[GGA-PBEsol] BaHBr2 (space group Pm): volume per atom = 29.2 Å³/atom
[r2SCAN+rVV10] TiCo2Se3 (space group P2_1/m): volume per atom = 19.6 Å³/atom
[SevenNet-0 (machine-learned potential)] AgGa4Al3 (space group C2/m) (remark: doubtful: it relaxed to a cell whose proportions differ from the given one's by over 8%): volume per atom = 18.3 Å³/atom
[optPBE-vdW] Sn2TiPtS4Te4 (space group Cm): volume per atom = 27.5 Å³/atom